DFT results

Within SevenNet-0 (machine-learned potential), intermetallic TiNbFe4 (F-43m, no. 216) (remark: without LO-TO splitting) is found to have a highest zone-center phonon of 326 cm⁻¹.
Within SevenNet-l3i5 (machine-learned potential), the cobalt platinum silicide Co3PtSi4 (R3, no. 146) is found to have a lowest optical phonon at the zone centre (negative if imaginary) of 99.36 cm⁻¹.